Calculated properties

Crystal  Space group  Case  Functional  Result
S2Se3Sn8Te3  Pmm2, #25  (010) biaxial strain, ε = +1%  SevenNet-0 (machine-learned potential)  E_strained − E_unstrained 0.779 meV per atom; half-trace of the in-plane stress tensor (compression negative) 0.414 GPa
I2Pb  -  2D form  GGA-PBEsol  ionization energy 6.30 eV